Computed values

PtCuAl2 (P2/m) | DFT (PBEsol) | average Pt-site bond length (12 nearest neighbors): 2.707 Å